Simulation summary

r2SCAN+rVV10 run on Si(100)-(2×1), with one F on each dimer atom, etch step F2(g) → F (on a further Si) + F (on the site's neighbour Ge and the site's own Si), with the surface's Ge-Si (the named bond) parted (the first reaction of F2 near the Si-Ge back bond of (*Ge)(*Si)(*SiF)SiF; Ge in place of one of the site's Si neighbours), 1.18 nm² cell finished: zero-point correction to the adsorption energy before reaction = 0.03 eV, zero-point correction to the reaction energy (from the separated reactants to the product) = 0.05 eV
r2SCAN+rVV10 run on α-cristobalite SiO2(101) with 4.9 single silanols per nm², reaction O-AlMe(OiPr)* + NH2 → O-AlMe(OCMe2)* + NH3 (hydrogen abstraction by a radical; following O-H* + AlMe2(OiPr) → O-AlMe(OiPr)* + CH4; the grafted Al is bonded to one O and one OH of the surface), 1.63 nm² cell (remark: no other adsorption site was searched) finished: zero-point correction to the adsorption energy before reaction = 0.12 eV
r2SCAN+rVV10 run on hydroxylated m-HfO₂(1̄11), OH_t = 2.3 nm⁻² and OH_br = 2.3 nm⁻² (t = terminal, br = bridging), reaction O-H* + Ni(iPr-amd)2 → O-Ni(iPr-amd)* + HiPr-amd (first ligand exchange; iPr-amd = N,N'-diisopropylacetamidinato), 1.31 nm² surface cell (remark: crowded by its periodic images) finished: zero-point correction to the adsorption energy before reaction = 0.02 eV
r2SCAN+rVV10 run on hydroxylated α-Al2O3(0001), with 15.3 bridging OH per nm², reaction O-H* + Y(MeCp)3 → O-Y(MeCp)2* + MeCpH (first ligand exchange), 1.37 nm² cell (remark: a ligand has slipped in that state) finished: zero-point correction to the adsorption energy before reaction = -0.02 eV